DFT results

Task: estimate the PBEsol result for PbMnCa in No. 129 (remark: not the ground state).
Answer: density 6.733 g/cm³, mean distance to the nearest neighbour 2.951 Å, lattice constant a 4.495 Å, lattice constant c 7.378 Å and mean distance from the Pb site to its 4 nearest neighbours 2.797 Å

Task: estimate the rev-vdW-DF2 result for TiSi2C2Sn in P3m1.
Answer: density 4.759 g/cm³, mean distance to the nearest neighbour 2.075 Å, lattice constant a 3.105 Å, lattice constant c 10.31 Å and mean distance from the Ti site to its first shell of neighbours 2.677 Å

Q: What does PBEsol give for CdNiBa2C6 in No. 225?
A: The density is 5.654 g/cm³, the mean distance to the nearest neighbour is 2.143 Å, the lattice constant a is 8.473 Å and the mean distance from the Ni site to its 6 nearest neighbours is 1.864 Å.

Task: estimate the r2SCAN result for ordered MgS0.5Se0.5 in No. 216.
Answer: density 2.724 g/cm³, mean distance to the nearest neighbour 2.486 Å and lattice constant a 11.59 Å

Q: What does PBE give for lanthanum triiodide in No. 176?
A: The density is 5.209 g/cm³, the mean distance to the nearest neighbour is 3.292 Å, the lattice constant a is 9.118 Å, the lattice constant c is 4.602 Å and the mean distance from the I site to its 11 nearest neighbours is 3.831 Å.
As measured, LaI3 (orthorhombic, Cmcm) has a density of 5.6 g/cm³ (298 K).

Task: estimate the PBE+D3(BJ) result for ReMoS2Se2 in P-6m2.
Answer: density 7.481 g/cm³, mean distance to the nearest neighbour 2.458 Å, lattice constant a 3.260 Å, lattice constant c 12.16 Å and mean distance from the Re site to its 6 nearest neighbours 2.392 Å

Task: estimate the PBE result for cubic CsHgCl3 in Pm-3m.
Answer: density 4.634 g/cm³, mean distance to the nearest neighbour 2.925 Å, lattice constant a 5.402 Å and mean distance from the Hg site to its 6 nearest neighbours 2.701 Å
In the lab, CsHgCl3 (Pm-3m) shows a = 5.45 Å (E2_1 (perovskite type)).

Q: What does PBE give for platinum dialuminide in No. 139?
A: The density is 8.989 g/cm³, the mean distance to the nearest neighbour is 2.600 Å, the lattice constant a is 3.412 Å, the lattice constant c is 7.904 Å and the mean distance from the Pt site to its 8 nearest neighbours is 2.717 Å.
Measurements on PtAl2 (Fm-3m) find a density of 7.963 g/cm³ (X-ray).